interstitial H near the interface of Al2O3 on cation-terminated In0.5Ga0.5As(001), 4.3 Å into the In0.5Ga0.5As from interface 1, the upper cation-terminated (001) face of In0.5Ga0.5As against Al2O3, bonded to 1 As at charge +1, bonded to 1 Ga at charge -1 | TASK (remark: one site in one model; a metastable level in HSE06; the same calculation in HSE06 missed its lab check) | trap energy ET − EV for the 0/-1 transition, with respect to the In₀.₅Ga₀.₅As valence band: 0.17 eV